Simulation summary

Within DFT (PBEsol), the (100) surface of USbTe in P4/nmm (4.2-Å-thick slab) is found to have a WF of 4.45 eV.

Within OFR2, the (100) surface of MoRuGe4 in P21/m (6.3 Å film) is found to have a WF of 4.56 eV.